Calculated properties

Within MS1, Al$_2$Ga$_3$N$_4$As (Cm) is found to have an average DOS within approximately ±0.2 eV of the Fermi level of 0.035 states/eV per atom.